Calculated properties

r²SCAN+rVV10 predicts that the reaction O-Zr(NMe2)2(OH)* + H2O → O-Zr(NMe2)(OH)2* + HNMe2 (co-reactant's ligand exchange; following O-H* + Zr(NMe2)4 → O-Zr(NMe2)3* + HNMe2 and then O-Zr(NMe2)3* + H2O → O-Zr(NMe2)2(OH)* + HNMe2; the grafted Zr is bonded to one O and one OH of the surface) on (101) surface of α-cristobalite SiO$_2$ with 4.9 Q³ silanols per nm² (in-plane supercell area of 1.63 nm²) has an E$_{HOMO}$ − E$_{vac}$ of the slab after the reaction step with any gaseous product removed of -5.60 eV, a slab LUMO energy relative to vacuum after the reaction step (any gaseous product removed) of -1.55 eV and a change in slab dipole per cell along the outward normal from before to after the step, once any volatile product has left of 0.01 e Å.

r²SCAN+rVV10 gives the etch step (*N)2(*NH)SiH + HF(g) + H2O(g) → (*N)2SiHF···*NH2 + H2O(g) (HF adding across the Si-N back bond (to *NH), with H2O as the proton's relay) on (0001) β-Si$_3$N$_4$ bearing 6.0 Si-H bonds and 6.0 NH groups per nm² (simulation cell of 1.50 nm²) an E$_{HOMO}$ − E$_{vac}$ of the slab (after the step, any gaseous product desorbed) of -5.47 eV, a lowest unoccupied energy level of the slab relative to vacuum after the reaction step and removal of any gaseous product of -0.91 eV and a dipole moment change Δμ$_z$ per cell (z pointing out of the surface, after minus before the step, any volatile product removed) of -0.26 e Å.

r²SCAN+rVV10 gives the reaction O-H* + Y(MeCp)3 → O-Y(MeCp)2* + MeCpH (first ligand exchange) on hydroxylated α-Al$_2$O$_3$(0001), with 15.3 bridging OH per nm² (in-plane supercell area of 1.37 nm²) an E$_{HOMO}$ − E$_{vac}$ of the slab before the reaction step of -5.57 eV, a slab LUMO energy relative to vacuum before the reaction step of -0.60 eV, a Δμ$_⊥$ per cell (TS minus unreacted surface, positive toward vacuum) of -0.22 e Å and a Hirshfeld charge Q$_{Hirsh}$ (reacting H, TS) of 0.06 e.

r²SCAN+rVV10 predicts that the etch step (*Ge)2GeBr2 + Br2(g) → (*Ge)GeBr3 + *GeBr (Br2 breaking the Ge-Ge back bond; once the site has reacted with 1 HBr) on germanium (100) surface in the 2×1 reconstruction with one hydrogen atom at each end of every dimer (simulation cell of 1.28 nm²) (remark: its k-points omit Γ, so the gap may be too wide) has an E$_{HOMO}$ − E$_{vac}$ of the slab before reaction of -5.22 eV, a lowest unoccupied level of the slab relative to the vacuum level before reaction of -3.74 eV, an E$_{HOMO}$ − E$_{vac}$ of the slab (after the step, any gaseous product desorbed) of -5.70 eV and a lowest unoccupied energy level of the slab relative to vacuum after the reaction step and removal of any gaseous product of -4.59 eV.

r²SCAN+rVV10 gives the reaction O-H* + O-Ta(NMe2)4* → (O)2Ta(NMe2)3* + HNMe2 (later ligand exchange; following O-H* + Ta(NMe2)5 → O-Ta(NMe2)4* + HNMe2; the grafted Ta is bonded to one O of the surface) on Si(100)-(2×1):OH,H (1 OH + 1 H per dimer, all OH on one side of the row) (in-plane supercell area of 1.18 nm²) (remark: its k-points omit Γ, so the gap may be too wide; may be largely strain) an E$_{HOMO}$ − E$_{vac}$ of the slab after the reaction step with any gaseous product removed of -4.41 eV and a slab LUMO energy relative to vacuum after the reaction step (any gaseous product removed) of -2.88 eV.

r²SCAN+rVV10 gives the etch step (*Si)2SiCl2 + HCl(g) → (*Si)SiCl3 + *SiH (HCl breaking the Si-Si back bond; once the site has reacted with 1 HCl) on Cl-terminated Si$_{0.5}$Ge$_{0.5}$(100)-(2×1) with one Cl per dimer atom (initial coordination shell of Si: two Cl at 2.06 and 2.07 Å, two Si at 2.36 and 2.38 Å, rupture of the 2.38 Å bond, supercell area 1.22 nm²) (remark: includes the strain of a crowded layer; its k-points omit Γ, so the gap may be too wide; one random arrangement of the alloy) an E$_{HOMO}$ − E$_{vac}$ of the slab before reaction of -6.30 eV and a lowest unoccupied level of the slab relative to the vacuum level before reaction of -4.77 eV.